Relaxed structures from a DFT study of the etch step (*O)3SiCl + HF(g) + HF(g) → (*O)2SiClF + *OH + HF(g) (HF breaking the Si-O back bond, with a second HF as the proton's relay) on α-cristobalite SiO2(101) with 4.9 Cl per nm²

They can include metastable forms, forms that only their symmetry keeps from distorting, and reference structures, such as a clean host or a free molecule. Many lattices were held, and may come from another functional. Learned potentials proposed many of the starting structures, and made any amorphous part.

A slab (8 Cl, 2 F, 10 H, 56 O and 32 Si atoms), relaxed in r2SCAN+rVV10 with the first 40 atoms held:
108
Lattice="12.8567 0 0 -2.0524 12.6918 0 0 0 22.5" pbc="T T F"
H 7.08 2.814 6
H 3.353 5.987 6
H -0.375 9.16 6
H 8.755 12.333 6
H 1.73 0.184 6.474
H 10.859 3.357 6.474
H 7.132 6.53 6.474
H 3.405 9.703 6.474
O 5.86 1.102 7.332
O 2.133 4.275 7.332
O 11.262 7.448 7.332
O 7.535 10.621 7.332
Si 6.589 2.542 7.355
Si 2.862 5.715 7.355
Si -0.866 8.888 7.355
Si 8.264 12.061 7.355
Si 2.254 0.295 7.843
O 9.267 0.518 7.774
Si 11.383 3.467 7.843
O 5.539 3.691 7.774
Si 7.656 6.64 7.843
O 1.812 6.864 7.774
Si 3.929 9.813 7.843
O 10.941 10.037 7.774
O 0 2.816 7.898
O 9.129 5.989 7.898
O 5.402 9.162 7.898
O 1.675 12.335 7.898
Si 5.232 0.017 8.345
O 2.383 1.84 8.29
Si 1.505 3.19 8.345
O 11.512 5.013 8.29
Si 10.634 6.363 8.345
O 7.785 8.186 8.29
Si 6.907 9.536 8.345
O 4.058 11.358 8.29
O 7.806 2.577 8.414
O 4.078 5.75 8.414
O 0.351 8.923 8.414
O 9.481 12.096 8.414
Si 9.099 1.719 8.837
Si 5.377 4.893 8.838
Si 1.651 8.067 8.843
Si 10.779 11.236 8.845
O 10.408 2.67 8.873
O 6.682 5.846 8.864
O 2.954 9.023 8.866
O -0.778 12.198 8.867
O 5.278 0.673 9.817
O 1.554 3.844 9.821
O 10.685 7.007 9.827
O 6.908 10.133 9.845
O 8.905 1.117 10.336
O 5.198 4.27 10.313
O 1.467 7.473 10.331
O 10.587 10.635 10.329
Si 4.821 0.436 11.346
Si 1.141 3.623 11.362
O 9.553 5.314 11.432
Si 10.241 6.772 11.359
Si 6.496 10.082 11.413
O 1.995 11.711 11.398
O 0.479 2.156 11.466
O 11.18 0.683 11.641
Si 9.707 1.309 11.704
O 7.391 3.838 11.735
Si 5.919 4.516 11.738
O 3.668 7.033 11.729
O 5.711 8.691 11.703
O -0.074 10.131 11.725
O 3.82 1.636 11.771
O 0.069 4.747 11.796
Si 2.183 7.662 11.772
O 9.183 7.906 11.796
Si -1.549 10.781 11.771
O 5.643 11.397 11.75
O 6.095 6.099 12.009
O 9.766 2.836 12.194
O 2.325 9.222 12.167
O -1.388 12.34 12.173
O 6.07 0.473 12.342
Si 12.637 0.98 12.298
O 2.424 3.757 12.328
Si 8.856 4.172 12.318
O 11.52 6.868 12.34
O 7.852 10.109 12.303
Si 1.387 10.525 12.297
Si 5.127 7.35 12.36
Si 3.682 2.864 12.815
Si -0.073 5.988 12.829
O 1.262 6.89 12.849
Si 9.039 9.156 12.817
O 8.892 0.494 12.935
O 5.002 3.794 12.853
O 10.408 10.011 12.861
Si 5.214 12.346 13.081
H 9.18 0.853 13.836
Cl 12.402 1.496 14.236
Cl 1.25 11.102 14.228
Cl 8.737 4.724 14.254
F 7.115 0.686 14.437
Cl 4.966 7.422 14.374
Cl 4.958 10.742 14.358
Cl 3.345 2.183 14.68
Cl -0.388 5.306 14.698
Cl 8.653 8.492 14.68
H 8.318 1.17 15.313
F 9.262 1.335 15.305

A slab (8 Cl, 2 F, 10 H, 56 O and 32 Si atoms), relaxed in r2SCAN+rVV10 with the first 40 atoms held:
108
Lattice="12.8567 0 0 -2.0524 12.6918 0 0 0 22.5" pbc="T T F"
H 7.08 2.814 6
H 3.353 5.987 6
H -0.375 9.16 6
H 8.755 12.333 6
H 1.73 0.184 6.474
H 10.859 3.357 6.474
H 7.132 6.53 6.474
H 3.405 9.703 6.474
O 5.86 1.102 7.332
O 2.133 4.275 7.332
O 11.262 7.448 7.332
O 7.535 10.621 7.332
Si 6.589 2.542 7.355
Si 2.862 5.715 7.355
Si -0.866 8.888 7.355
Si 8.264 12.061 7.355
Si 2.254 0.295 7.843
O 9.267 0.518 7.774
Si 11.383 3.467 7.843
O 5.539 3.691 7.774
Si 7.656 6.64 7.843
O 1.812 6.864 7.774
Si 3.929 9.813 7.843
O 10.941 10.037 7.774
O 0 2.816 7.898
O 9.129 5.989 7.898
O 5.402 9.162 7.898
O 1.675 12.335 7.898
Si 5.232 0.017 8.345
O 2.383 1.84 8.29
Si 1.505 3.19 8.345
O 11.512 5.013 8.29
Si 10.634 6.363 8.345
O 7.785 8.186 8.29
Si 6.907 9.536 8.345
O 4.058 11.358 8.29
O 7.806 2.577 8.414
O 4.078 5.75 8.414
O 0.351 8.923 8.414
O 9.481 12.096 8.414
Si 9.105 1.717 8.846
Si 5.375 4.89 8.838
Si 1.649 8.063 8.844
Si 10.769 11.235 8.837
O 10.395 2.691 8.858
O 6.677 5.849 8.864
O 2.951 9.025 8.867
O -0.777 12.188 8.87
O 1.571 3.889 9.798
O 10.711 7.033 9.815
O 5.275 0.609 9.855
O 6.886 10.135 9.86
O 8.996 1.105 10.34
O 5.205 4.242 10.306
O 1.492 7.438 10.325
O 10.493 10.61 10.298
O 11.504 1.004 11.221
O 9.571 5.306 11.349
Si 10.279 6.747 11.341
Si 4.724 0.398 11.357
Si 1.315 3.671 11.369
Si 6.538 9.987 11.433
O 1.839 11.709 11.403
O -0.147 10.011 11.546
Si 9.964 1.325 11.621
O 0.946 2.124 11.575
O 7.466 3.795 11.624
Si 5.996 4.453 11.702
O 5.75 8.604 11.687
Si -1.584 10.733 11.704
O 3.823 1.671 11.756
O 3.675 7.036 11.78
Si 2.181 7.644 11.776
O 9.23 7.868 11.827
O 0.147 4.668 11.86
O 5.623 11.229 11.922
O 6.121 6.038 11.984
O 9.88 2.858 12.128
O 2.26 9.219 12.139
O -1.331 12.282 12.068
Si -0.033 1.004 12.152
O 2.648 3.962 12.236
Si 8.922 4.135 12.234
Si 1.243 10.463 12.232
O 11.554 6.793 12.328
O 7.871 10.022 12.329
Si 5.161 7.276 12.367
O 5.905 0.315 12.458
O 9.541 0.316 12.795
Si 3.756 2.917 12.788
Si 9.085 9.11 12.849
O 5.167 3.695 12.863
Si -0.043 5.935 12.853
O 1.273 6.868 12.859
O 10.424 10.006 12.861
Si 4.851 11.946 13.134
H 9.758 0.612 13.694
Cl 12.396 1.407 14.091
Cl 0.824 10.981 14.147
Cl 8.743 4.709 14.165
F 7.592 0.115 14.284
Cl 4.056 10.503 14.295
Cl 5.104 7.347 14.387
Cl 3.278 2.261 14.632
Cl -0.367 5.293 14.733
Cl 8.738 8.464 14.724
H 8.664 1.141 15.364
F 9.559 1.392 15.386

A slab (8 Cl, 2 F, 10 H, 56 O and 32 Si atoms), relaxed in r2SCAN+rVV10 with the first 40 atoms held:
108
Lattice="12.8567 0 0 -2.0524 12.6918 0 0 0 22.5" pbc="T T F"
H 7.08 2.814 6
H 3.353 5.987 6
H -0.375 9.16 6
H 8.755 12.333 6
H 1.73 0.184 6.474
H 10.859 3.357 6.474
H 7.132 6.53 6.474
H 3.405 9.703 6.474
O 5.86 1.102 7.332
O 2.133 4.275 7.332
O 11.262 7.448 7.332
O 7.535 10.621 7.332
Si 6.589 2.542 7.355
Si 2.862 5.715 7.355
Si -0.866 8.888 7.355
Si 8.264 12.061 7.355
Si 2.254 0.295 7.843
O 9.267 0.518 7.774
Si 11.383 3.467 7.843
O 5.539 3.691 7.774
Si 7.656 6.64 7.843
O 1.812 6.864 7.774
Si 3.929 9.813 7.843
O 10.941 10.037 7.774
O 0 2.816 7.898
O 9.129 5.989 7.898
O 5.402 9.162 7.898
O 1.675 12.335 7.898
Si 5.232 0.017 8.345
O 2.383 1.84 8.29
Si 1.505 3.19 8.345
O 11.512 5.013 8.29
Si 10.634 6.363 8.345
O 7.785 8.186 8.29
Si 6.907 9.536 8.345
O 4.058 11.358 8.29
O 7.806 2.577 8.414
O 4.078 5.75 8.414
O 0.351 8.923 8.414
O 9.481 12.096 8.414
Si 9.103 1.718 8.844
Si 5.376 4.893 8.842
Si 1.649 8.065 8.842
Si 10.779 11.238 8.846
O 10.407 2.672 8.869
O 6.68 5.848 8.867
O 2.954 9.021 8.867
O -0.773 12.192 8.866
O 5.267 0.655 9.83
O 1.541 3.829 9.832
O 10.667 6.997 9.831
O 6.955 10.162 9.833
O 8.907 1.113 10.335
O 5.177 4.284 10.321
O 1.451 7.458 10.321
O 10.576 10.646 10.33
Si 4.786 0.398 11.347
O 0.335 2.09 11.337
Si 1.043 3.543 11.341
Si 10.173 6.741 11.346
O 9.441 5.302 11.385
O 5.714 8.498 11.418
Si 6.483 9.915 11.354
O 2.043 11.636 11.407
O -0.108 10.156 11.749
O 11.053 0.633 11.823
Si 9.593 1.301 11.784
O 3.737 1.539 11.788
O 7.317 3.788 11.793
Si 5.844 4.455 11.783
O -0.009 4.682 11.794
O 3.603 6.961 11.777
Si 2.123 7.61 11.783
O 9.121 7.88 11.781
Si -1.598 10.783 11.792
O 5.463 11.106 11.756
O 9.725 2.85 12.198
O 6.004 6.013 12.177
O 2.271 9.165 12.197
O -1.469 12.334 12.227
O 6.056 0.493 12.345
Si 12.555 0.98 12.325
Si 8.797 4.165 12.321
Si 5.08 7.326 12.321
Si 1.365 10.491 12.315
O 2.292 3.614 12.365
O 11.435 6.796 12.351
O 7.732 9.984 12.365
Si 3.579 2.764 12.836
O 4.892 3.7 12.839
Si -0.151 5.922 12.828
O 1.18 6.831 12.829
Si 8.998 9.1 12.848
O 10.36 9.956 12.831
Si 5.258 12.296 12.817
O 8.631 0.567 12.888
Cl 12.56 1.723 14.198
Cl 8.72 4.751 14.249
Cl 1.268 11.088 14.241
Cl 4.992 7.898 14.256
H 9.112 0.886 14.502
F 8.973 11.658 14.583
Cl 3.331 2.085 14.714
Cl -0.442 5.283 14.714
Cl 8.703 8.378 14.7
Cl 4.968 11.599 14.68
H 8.516 12.345 15.035
F 9.552 0.936 15.338

A slab (8 Cl, 2 F, 10 H, 56 O and 32 Si atoms), relaxed in r2SCAN+rVV10 with the first 40 atoms held:
108
Lattice="12.8567 0 0 -2.0524 12.6918 0 0 0 22.5" pbc="T T F"
H 7.08 2.814 6
H 3.353 5.987 6
H -0.375 9.16 6
H 8.755 12.333 6
H 1.73 0.184 6.474
H 10.859 3.357 6.474
H 7.132 6.53 6.474
H 3.405 9.703 6.474
O 5.86 1.102 7.332
O 2.133 4.275 7.332
O 11.262 7.448 7.332
O 7.535 10.621 7.332
Si 6.589 2.542 7.355
Si 2.862 5.715 7.355
Si -0.866 8.888 7.355
Si 8.264 12.061 7.355
Si 2.254 0.295 7.843
O 9.267 0.518 7.774
Si 11.383 3.467 7.843
O 5.539 3.691 7.774
Si 7.656 6.64 7.843
O 1.812 6.864 7.774
Si 3.929 9.813 7.843
O 10.941 10.037 7.774
O 0 2.816 7.898
O 9.129 5.989 7.898
O 5.402 9.162 7.898
O 1.675 12.335 7.898
Si 5.232 0.017 8.345
O 2.383 1.84 8.29
Si 1.505 3.19 8.345
O 11.512 5.013 8.29
Si 10.634 6.363 8.345
O 7.785 8.186 8.29
Si 6.907 9.536 8.345
O 4.058 11.358 8.29
O 7.806 2.577 8.414
O 4.078 5.75 8.414
O 0.351 8.923 8.414
O 9.481 12.096 8.414
Si 9.103 1.72 8.844
Si 5.378 4.892 8.844
Si 1.649 8.065 8.841
Si 10.778 11.238 8.842
O 10.409 2.673 8.866
O 6.679 5.85 8.866
O 2.954 9.021 8.868
O -0.774 12.193 8.868
O 5.266 0.642 9.838
O 1.542 3.818 9.836
O 10.666 6.996 9.835
O 6.943 10.168 9.833
O 8.901 1.121 10.328
O 5.187 4.282 10.323
O 1.443 7.457 10.319
O 10.578 10.626 10.321
Si 4.758 0.374 11.345
Si 1.041 3.546 11.346
Si 10.172 6.707 11.345
Si 6.444 9.885 11.34
O 0.319 2.103 11.37
O 9.46 5.258 11.351
O 5.711 8.45 11.363
O 1.962 11.633 11.367
O 11.048 0.608 11.784
Si 9.573 1.265 11.793
O 3.73 1.533 11.789
O 7.322 3.788 11.806
Si 5.848 4.442 11.792
O -0.006 4.695 11.78
O 3.586 6.947 11.778
Si 2.113 7.61 11.781
O 9.12 7.847 11.799
O -0.145 10.11 11.803
Si -1.617 10.776 11.788
O 5.386 11.023 11.78
O 9.707 2.81 12.235
O 5.998 6 12.191
O 2.266 9.167 12.188
O -1.464 12.331 12.198
Si 12.533 0.963 12.309
Si 8.808 4.146 12.328
Si 5.071 7.308 12.302
Si 1.342 10.481 12.307
O 6.003 0.406 12.375
O 2.28 3.609 12.378
O 11.421 6.779 12.368
O 7.689 9.947 12.364
O 8.642 0.451 12.826
Si 3.574 2.759 12.835
O 4.871 3.706 12.833
Si -0.152 5.918 12.83
O 1.166 6.846 12.833
Si 8.97 9.081 12.834
O 10.288 10.008 12.835
Si 5.252 12.264 12.805
Cl 12.469 1.585 14.23
Cl 8.801 4.862 14.213
Cl 4.99 7.93 14.224
Cl 1.294 11.102 14.233
F 6.96 2.279 14.404
Cl 3.317 2.08 14.714
Cl -0.406 5.241 14.709
Cl 8.687 8.443 14.722
Cl 5.008 11.499 14.689
H 6.585 2.067 15.239
H 6.253 0.282 16.033
F 6.046 1.077 16.489

A slab (8 Cl, 2 F, 10 H, 56 O and 32 Si atoms), relaxed in r2SCAN+rVV10 with the first 40 atoms held:
108
Lattice="12.8567 0 0 -2.0524 12.6918 0 0 0 22.5" pbc="T T F"
H 7.08 2.814 6
H 3.353 5.987 6
H -0.375 9.16 6
H 8.755 12.333 6
H 1.73 0.184 6.474
H 10.859 3.357 6.474
H 7.132 6.53 6.474
H 3.405 9.703 6.474
O 5.86 1.102 7.332
O 2.133 4.275 7.332
O 11.262 7.448 7.332
O 7.535 10.621 7.332
Si 6.589 2.542 7.355
Si 2.862 5.715 7.355
Si -0.866 8.888 7.355
Si 8.264 12.061 7.355
Si 2.254 0.295 7.843
O 9.267 0.518 7.774
Si 11.383 3.467 7.843
O 5.539 3.691 7.774
Si 7.656 6.64 7.843
O 1.812 6.864 7.774
Si 3.929 9.813 7.843
O 10.941 10.037 7.774
O 0 2.816 7.898
O 9.129 5.989 7.898
O 5.402 9.162 7.898
O 1.675 12.335 7.898
Si 5.232 0.017 8.345
O 2.383 1.84 8.29
Si 1.505 3.19 8.345
O 11.512 5.013 8.29
Si 10.634 6.363 8.345
O 7.785 8.186 8.29
Si 6.907 9.536 8.345
O 4.058 11.358 8.29
O 7.806 2.577 8.414
O 4.078 5.75 8.414
O 0.351 8.923 8.414
O 9.481 12.096 8.414
Si 9.105 1.718 8.847
Si 5.378 4.893 8.839
Si 1.649 8.065 8.842
Si 10.778 11.238 8.843
O 10.408 2.674 8.865
O 6.68 5.849 8.867
O 2.954 9.02 8.868
O -0.773 12.192 8.867
O 5.269 0.641 9.838
O 1.544 3.809 9.843
O 10.663 6.996 9.833
O 6.934 10.166 9.834
O 8.912 1.118 10.329
O 5.179 4.285 10.318
O 1.446 7.455 10.32
O 10.574 10.628 10.32
Si 4.751 0.375 11.34
Si 1.015 3.55 11.346
Si 10.16 6.736 11.346
Si 6.428 9.913 11.345
O 0.273 2.118 11.37
O 9.432 5.295 11.373
O 5.688 8.478 11.382
O 1.949 11.639 11.367
O 11.025 0.604 11.836
Si 9.557 1.28 11.807
O 3.711 1.542 11.756
O 7.312 3.788 11.805
Si 5.847 4.459 11.779
O -0.01 4.72 11.768
O 3.58 6.951 11.796
Si 2.107 7.617 11.786
O 9.118 7.889 11.78
O -0.156 10.117 11.804
Si -1.626 10.79 11.788
O 5.383 11.068 11.767
O 9.713 2.836 12.205
O 5.993 6.014 12.179
O 2.258 9.176 12.183
O -1.467 12.349 12.18
Si 12.518 0.971 12.327
Si 8.8 4.157 12.327
Si 5.065 7.324 12.315
Si 1.331 10.486 12.31
O 5.974 0.431 12.389
O 2.248 3.591 12.399
O 11.411 6.802 12.366
O 7.675 9.973 12.368
O 8.581 0.523 12.836
Si 3.568 2.766 12.796
O 4.865 3.712 12.818
Si -0.166 5.935 12.829
O 1.155 6.859 12.839
Si 8.958 9.11 12.833
O 10.274 10.039 12.841
Si 5.226 12.276 12.834
Cl 12.512 1.589 14.246
Cl 8.742 4.811 14.232
Cl 4.999 7.917 14.243
Cl 1.28 11.102 14.235
Cl 3.424 2.057 14.703
F 6.661 2.238 14.742
Cl -0.438 5.244 14.697
Cl 8.681 8.436 14.708
Cl 4.97 11.563 14.7
H 5.749 2.082 14.879
H 8.278 1.808 15.408
F 9.174 1.682 15.624

A slab (8 Cl, 2 F, 10 H, 56 O and 32 Si atoms), relaxed in r2SCAN+rVV10 with the first 40 atoms held:
108
Lattice="12.8567 0 0 -2.0524 12.6918 0 0 0 22.5" pbc="T T F"
H 7.08 2.814 6
H 3.353 5.987 6
H -0.375 9.16 6
H 8.755 12.333 6
H 1.73 0.184 6.474
H 10.859 3.357 6.474
H 7.132 6.53 6.474
H 3.405 9.703 6.474
O 5.86 1.102 7.332
O 2.133 4.275 7.332
O 11.262 7.448 7.332
O 7.535 10.621 7.332
Si 6.589 2.542 7.355
Si 2.862 5.715 7.355
Si -0.866 8.888 7.355
Si 8.264 12.061 7.355
Si 2.254 0.295 7.843
O 9.267 0.518 7.774
Si 11.383 3.467 7.843
O 5.539 3.691 7.774
Si 7.656 6.64 7.843
O 1.812 6.864 7.774
Si 3.929 9.813 7.843
O 10.941 10.037 7.774
O 0 2.816 7.898
O 9.129 5.989 7.898
O 5.402 9.162 7.898
O 1.675 12.335 7.898
Si 5.232 0.017 8.345
O 2.383 1.84 8.29
Si 1.505 3.19 8.345
O 11.512 5.013 8.29
Si 10.634 6.363 8.345
O 7.785 8.186 8.29
Si 6.907 9.536 8.345
O 4.058 11.358 8.29
O 7.806 2.577 8.414
O 4.078 5.75 8.414
O 0.351 8.923 8.414
O 9.481 12.096 8.414
Si 9.103 1.72 8.842
Si 5.377 4.891 8.845
Si 1.649 8.065 8.842
Si 10.779 11.238 8.842
O 10.409 2.673 8.868
O 6.68 5.848 8.866
O 2.953 9.02 8.868
O -0.774 12.193 8.868
O 5.265 0.647 9.835
O 1.542 3.815 9.836
O 10.669 6.996 9.835
O 6.94 10.168 9.834
O 8.9 1.122 10.327
O 5.182 4.283 10.325
O 1.446 7.453 10.32
O 10.58 10.626 10.321
Si 4.767 0.365 11.344
O 9.49 5.241 11.349
Si 10.186 6.698 11.347
Si 6.451 9.868 11.341
O 0.348 2.097 11.393
Si 1.062 3.544 11.352
O 5.733 8.425 11.35
O 1.98 11.619 11.355
O 11.064 0.611 11.76
Si 9.584 1.255 11.785
O 3.732 1.511 11.804
O 7.337 3.791 11.775
Si 5.856 4.428 11.791
O 0.01 4.687 11.79
O 3.595 6.942 11.775
Si 2.121 7.604 11.78
O 9.124 7.826 11.81
O -0.135 10.107 11.791
Si -1.61 10.768 11.786
O 5.383 10.99 11.802
O 9.706 2.794 12.25
O 5.996 5.982 12.209
O 2.274 9.16 12.186
O -1.46 12.32 12.206
Si 12.542 0.956 12.315
Si 8.816 4.137 12.318
Si 5.08 7.299 12.301
Si 1.352 10.475 12.3
O 6.024 0.397 12.358
O 2.316 3.618 12.363
O 11.437 6.776 12.365
O 7.701 9.935 12.359
O 8.665 0.421 12.816
Si 3.588 2.745 12.844
O 4.907 3.662 12.836
Si -0.14 5.913 12.836
O 1.179 6.84 12.837
Si 8.979 9.069 12.836
O 10.3 9.991 12.83
Si 5.261 12.247 12.806
Cl 12.436 1.558 14.24
Cl 8.792 4.864 14.202
Cl 5.004 7.95 14.213
Cl 1.307 11.106 14.22
F 7.013 2.264 14.413
Cl 3.287 2.086 14.72
Cl -0.404 5.239 14.714
Cl 8.695 8.444 14.729
Cl 5.035 11.572 14.722
H 7.711 2.064 15.009
H 8.54 0.319 15.585
F 8.867 1.158 15.848
